crystal & space group & functional & result \\
\hline
La2CuTiO6 & P-1 & r2SCAN & net spin moment 0.00 μB/atom \\
NiHf$_{2}$Te$_{4}$ & Cm & r2SCAN+rVV10 & formation enthalpy -0.85 eV atom⁻¹ \\
ZnTh2HfP2N8 & C2 & PBEsol & V/N 12.5 Å³/atom \\
Sr$_{2}$FeF$_{6}$ & Cmce & PBE & net spin moment 0.44 μB/atom \\
ilmenite-type MnGeO3 & R-3 & PBE+U & net spin moment 0.00 μB/atom \\
PbMoF5 & Amm2 & r2SCAN & net spin moment 0.00 μB/atom \\
LaEuTi$_{2}$O$_{6}$ & Imm2 & r2SCAN & ρ$_{calc}$ 6.67 g/cc; formation energy with respect to competing phases -14 meV per atom; energy of cohesion 6.76 eV atom⁻¹; DOS at E$_{F}$ 0.34 per eV per atom \\
Sr2LaN2Cl & P-3m1 & HSE06 & formation enthalpy -1.43 eV atom⁻¹ \\
perovskite GdScO$_{3}$ & - & HSE06 & computed minimum direct band gap 6.19 eV \\
TlLu$_{6}$Sc$_{5}$O$_{18}$ & P1 & HSE06 & computed E$_{g}$^SOC 4.66 eV; ρ$_{calc}$ 7.94 g/cc; formation energy with respect to competing phases 68 meV per atom \\
ε-FeO(OH) & - & a study of an altermagnet's splitting in HSE06 (with r2SCAN+U's k-mesh correction) & mean altermagnetic spin-splitting energy calculated with the HSE06 hybrid functional 0.102 eV \\
YPt$_{2}$Sn$_{2}$ & P2$_{1}$/m & r2SCAN & computed E$_{g}$ 0.00 eV \\